TiRuRhAl intermetallic (space group F-43m) by HSE06 + SOC -> thermopower S (undoped, T = 300 K) 50 uV/K, thermopower S (undoped, T = 600 K) 36 uV/K, thermopower S (undoped, T = 900 K) 47 uV/K
Hf2ZrNi4Bi4 intermetallic (space group I-42m) by r2SCAN + SOC (remark: The undoped crystal's own electrons and holes change the coefficient by 10 μV/K or more up to 10¹⁸ per cm³ at 600 K and up to 10²⁰ at 900 K, and the second set's often at heavier doping and lower temperature too. Those values, of which some even have their sign reversed, hang on the gap, and on giving electrons and holes the same relaxation time. HSE06 gives these bands a gap of 0.63 eV) -> σ/τ at zero doping and T = 300 K 2.9e-05 ×10¹⁸ per Ω m s, σ/τ at zero doping and T = 600 K 0.030 ×10¹⁸ per Ω m s, σ/τ at zero doping and T = 900 K 0.40 ×10¹⁸ per Ω m s
Y2AlSi2 (space group Immm) by r²SCAN -> Drude plasma frequency in the a direction 3.6 eV, b-axis plasma energy 5.1 eV, ωp (E ∥ c) 3.1 eV
rhombohedral europium oxyfluoride, T/K = 300 by r²SCAN -> cubic-to-harmonic force ratio in percent at classical thermal displacements 16, percent of heat-carrying phonon scattering due to four-phonon processes 4, coherences' conductivity κC as a percentage of total lattice thermal conductivity 3
BaPdIn6 (space group P4/mmm) by r²SCAN -> electron-phonon coupling parameter λep 0.38, share of the total EPC constant due to the three lowest-frequency phonon branches 22 %, superconducting transition temperature 0.00 K, Tc (anisotropic) 0.10 K, phonon-enhanced Sommerfeld coefficient 7.9 mJ/(K² mol of formula units), sum of the spin-up and spin-down DOS at the Fermi energy 0.31 per eV per atom
Ca3Mn(SO4)2(OH)6·3H2O (space group P63/mmc) by HSE -> high-frequency dielectric constant ε∞ 2.63, index of refraction (n) 1.62, birefringence δ 0.025, normal-incidence reflectance below the band gap 0.056, electronic polarizability volume 28.3 Å³ per formula unit [measured: Ca3Mn(OH)6(SO4)2(H2O)3 (P-62c): refractive index 1.656 (at 589 nm, middle principal value)]
barium phosphide (BaP3) (space group P21/c) by r2SCAN and r2SCAN+rVV10 -> high-frequency dielectric constant ε∞ 8.97, ionic dielectric constant ε_ion 6.09, index of refraction (n) 3.00, birefringence δ 0.392, normal-incidence reflectance below the band gap 0.249, electronic polarizability volume 17.3 Å³ per formula unit
Ba5Bi2OSe (space group P4/mmm), p-type conduction by r2SCAN + SOC (remark: The undoped crystal's own electrons and holes change the coefficient by 10 μV/K or more up to 10¹⁸ per cm³ at 600 K and up to 10¹⁹ at 900 K, and the second set's often at heavier doping and lower temperature too. Those values hang on the gap, and on giving electrons and holes the same relaxation time. r2SCAN usually makes a gap too narrow. HSE06 gives these bands a gap of 0.44 eV) -> S (900 K, doping 1e+18 cm⁻³) 89 uV/K, S (900 K, doping 1e+19 cm⁻³) 202 uV/K, S (900 K, doping 1e+20 cm⁻³) 104 uV/K
strontium magnesium rhenium oxide (Sr4MgRe2O12) (space group R-3m), p-type conduction by r2SCAN + SOC -> S (900 K, doping 1e+18 cm⁻³) 851 uV/K, S (900 K, doping 1e+19 cm⁻³) 653 uV/K, S (900 K, doping 1e+20 cm⁻³) 454 uV/K, S (900 K, doping 1e+21 cm⁻³) 255 uV/K
praseodymium yttrium sulfide (PrY3S6) (space group P21/m) by r²SCAN -> high-frequency dielectric constant ε∞ 6.27, ionic dielectric constant ε_ion 9.10, index of refraction (n) 2.50, birefringence δ 0.044, normal-incidence reflectance below the band gap 0.184, electronic polarizability volume 36.4 Å³ per formula unit
Zr2(PO4)2(SO4) (space group Cc) by r²SCAN -> maximum longitudinal piezoelectric stress coefficient 0.14 C/m2, effective d33 along the optimum direction 1.0 pC/N, largest shear piezoelectric modulus d 2.0 pC/N, unsigned hydrostatic piezo coefficient dh 0.5 pC/N, largest longitudinal open-circuit electric field per unit uniaxial stress 14.0 mV m/N, square of the maximum thickness-mode electromechanical coupling factor 0.2 %
ordered Hg0.25Cd0.75Se (space group Pmn21) by r2SCAN+rVV10 and r2SCAN -> electron Fröhlich parameter αe 0.352, Eb (electron polaron) 7.1 meV, effective mass of the electron polaron 0.069 m_e, Frohlich coupling strength for holes 1.10, E_bind of the hole polaron 22 meV, average LO phonon energy 20 meV